First-principles data

* monoclinic Co$_{2}$CrTe$_{4}$ (C2/m): GGA-PBEsol ⟨d⟩ from the Co site to its 7 NNs 2.585 Å
* monoclinic Co$_{2}$FeTe$_{4}$ (C2/m): GGA-PBEsol ⟨d⟩ from the Co site to its 7 NNs 2.571 Å